{"compound": "monoclinic gallia", "system": "hydrogen–oxygen complex (H_i–O_i), -1 charge state, slightly distorted from Cs to C1 symmetry", "method": "r2SCAN", "bond length H-O (at the defect) [Å]": 0.994, "distance H···O (to the nearest acceptor that the defect's H faces) [Å]": 1.341, "net spin moment [μB]": 0}
{"compound": "alpha-quartz silicon dioxide", "space_group": "P3_221", "system": "aluminum–hydrogen complex (Al_Si–H_i), C1 geometry, q = 0", "method": "PBEsol at r2SCAN's lattice", "bond length H-O (at the defect) [Å]": 0.996, "distance H···O (to the nearest acceptor that the defect's H faces) [Å]": 2.096}
{"compound": "ordered Hf0.5Zr0.5O2", "space_group": "Pc", "system": "vacancy–hydrogen complex (V_Zr–H_i), C1-symmetric defect in the -1 charge state, polar orthorhombic host with alternating hafnium and zirconium (001) planes", "method": "RPBE at r2SCAN's lattice", "bond length H-O (at the defect) [Å]": 0.984, "distance H···O (to the nearest acceptor that the defect's H faces) [Å]": 1.978, "bond length O-O (at the defect) [Å]": 1.494}
{"compound": "zircon-type hafnium orthosilicate", "system": "hydrogen in an interstitial position (H_i), C1 geometry, q = +1", "method": "RPBE at r2SCAN's lattice", "bond length H-O (at the defect) [Å]": 1.008, "distance H···O (to the nearest acceptor that the defect's H faces) [Å]": 1.8}
{"compound": "baddeleyite-type hafnium dioxide", "system": "aluminum–hydrogen complex (Al_Hf–H_i), C1 geometry, q = 0", "method": "HSE06 at r2SCAN's lattice", "bond length H-O (at the defect) [Å]": 0.968, "distance H···O (to the nearest acceptor that the defect's H faces) [Å]": 2.067, "mean distance from Al to 3 O neighbours (for the defect's Al) [Å]": 1.896}
{"compound": "monoclinic ZrO2", "space_group": "P21/c", "system": "La on Zr's site next to interstitial H, charge 0, C1 symmetry", "method": "PBEsol at r2SCAN's lattice", "remark": "the structure may be metastable in r2SCAN", "bond length H-O (at the defect) [Å]": 1.004, "distance H···O (to the nearest acceptor that the defect's H faces) [Å]": 1.721}